transition-state theory on r2SCAN+rVV10 gives the reaction [C5H8N2]H* + RuO4 → [C5H8N2]ORuO2(OH)* at a full inhibitor layer of 1,3-dimethylimidazol-2-ylidene (bound by IMe + H* → C5H9N2*; 0.7 per nm²) on non-crystalline SiO2 with 4.1 surface OH groups per square nanometer (1.45 nm² supercell, gas pressure 10 Pa) (remark: not checked against measurements; one patch of a glass that a learned potential made; the slab has a lower form; with estimated vibrations) a log10 of the net turnover frequency in s⁻¹ at 150 °C, neglecting competing reactions of -5.1, a log10 of the net turnover frequency in s⁻¹ at 250 °C, neglecting competing reactions of -4.1 and a log10 of the net turnover frequency in s⁻¹ at 350 °C, neglecting competing reactions of -3.4.
transition-state theory on optB88-vdW//r2SCAN+rVV10 predicts that the reaction MoCl5 → MoCl4* + Cl* at a full inhibitor layer of 1,3-dimethylimidazol-2-ylidene (bound by IMe → C5H7N2* + ½ H2; 2.6 per nm²), less one molecule per cell, on clean (110) facet of Mo (1.54 nm² supercell, gas pressure 10 Pa) (remark: not checked against measurements; the product can fall back, so it assumes a further step that takes 1 s; with estimated vibrations) has a log10 of the net turnover frequency in s⁻¹ at 250 °C, neglecting competing reactions of 1.1, a log10 of the net turnover frequency in s⁻¹ at 400 °C, neglecting competing reactions of 0.9 and a log10 of the net turnover frequency in s⁻¹ at 550 °C, neglecting competing reactions of 0.7.
transition-state theory on optB88-vdW//r2SCAN+rVV10 gives the reaction [C2H3O2]* + RuCpEt(CO)2 → [C2H3O2]Ru(C5H5)Et(CO)* + CO (RuCpEt(CO)2 = dicarbonyl(cyclopentadienyl)(ethyl)ruthenium) at a full inhibitor layer of acetic acid (bound by AcOH + NH2* → C2H3O2* + NH3; 4.3 per nm²) on amorphous Si3N4 with 4.3 NH2 and 4.3 NH per nm² (1.16 nm² cell, gas at 10 Pa) (remark: not checked against measurements; from a constrained structure, not a true saddle; its edge-sharing tetrahedra may be unusually reactive; one patch of a glass that a learned potential made; the separated products may be too high; the slab has a lower form; with estimated vibrations) a log10 of the net turnover frequency in s⁻¹ at 150 °C, neglecting competing reactions of -18.2, a log10 of the net turnover frequency in s⁻¹ at 250 °C, neglecting competing reactions of -15.4 and a log10 of the net turnover frequency in s⁻¹ at 350 °C, neglecting competing reactions of -13.5.
transition-state theory on optB88-vdW//r2SCAN+rVV10 gives the reaction SiMe(NMe2)3 → SiMe(NMe2)2* + NMe2* (SiMe(NMe2)3 = tris(dimethylamino)(methyl)silane) on clean (110) facet of W (1.13 nm² supercell, gas pressure 10 Pa) (remark: r2SCAN+rVV10 missed its lab check on sticking probabilities) a log10 of the net turnover frequency in s⁻¹ at 150 °C, neglecting competing reactions of 4.3, a log10 of the net turnover frequency in s⁻¹ at 250 °C, neglecting competing reactions of 4.2, a log10 of the net turnover frequency in s⁻¹ at 350 °C, neglecting competing reactions of 4.2 and a log10 of the net turnover frequency in s⁻¹ at 450 °C, neglecting competing reactions of 4.0.
transition-state theory on rev-vdW-DF2//r2SCAN+rVV10 predicts that the reaction HfCp(NMe2)3 → Hf(C5H5)(NMe2)2* + NMe2* (HfCp(NMe2)3 = (cyclopentadienyl)tris(dimethylamido)hafnium) at a full inhibitor layer of 1,2,4-triazole (bound by triazole → C2H3N3*; 3.8 per nm²) on bare Ru(0001) (1.57 nm² cell, gas at 10 Pa) (remark: not checked against measurements; a structure isn't fully relaxed; from a constrained structure, not a true saddle; the final products' energy is unknown; the inhibitors move aside, over an unknown barrier; with estimated vibrations) has a log10 of the net turnover frequency in s⁻¹ at 150 °C, neglecting competing reactions of -31.4, a log10 of the net turnover frequency in s⁻¹ at 250 °C, neglecting competing reactions of -26.8 and a log10 of the net turnover frequency in s⁻¹ at 350 °C, neglecting competing reactions of -23.6.
transition-state theory on r2SCAN+rVV10 predicts that the reaction MoOCl4 → MoOCl3* + Cl* on non-crystalline Al2O3 with an areal fluorine density of 7.2 atoms nm⁻² (1.11 nm² supercell, gas pressure 10 Pa) (remark: this method missed its lab check on sticking probabilities; includes a rearrangement of the surface; one patch of a glass that a learned potential made; the product can fall back, so it assumes a further step that takes 1 s; the slab has a lower form; with estimated vibrations) has a log10 of the net turnover frequency in s⁻¹ at 150 °C, neglecting competing reactions of -1.6, a log10 of the net turnover frequency in s⁻¹ at 250 °C, neglecting competing reactions of -3.5, a log10 of the net turnover frequency in s⁻¹ at 350 °C, neglecting competing reactions of -5.3 and a log10 of the net turnover frequency in s⁻¹ at 450 °C, neglecting competing reactions of -6.6.
transition-state theory on ωB97M-V//r2SCAN+rVV10 predicts that the reaction MeSH → SMe* + H* (by S-H scission; MeSH = methanethiol) on amorphous HfO2 with 6.7 OH per nm² (1.19 nm² cell, gas at 10 Pa) (remark: r2SCAN+rVV10 missed its lab check on sticking probabilities; one patch of a glass that a learned potential made; other bonds change too; the product can fall back, so it assumes a further step that takes 1 s; with estimated vibrations) has a log10 of the net turnover frequency in s⁻¹ at 150 °C, neglecting competing reactions of -4.7, a log10 of the net turnover frequency in s⁻¹ at 250 °C, neglecting competing reactions of -6.2, a log10 of the net turnover frequency in s⁻¹ at 350 °C, neglecting competing reactions of -7.1 and a log10 of the net turnover frequency in s⁻¹ at 450 °C, neglecting competing reactions of -7.8.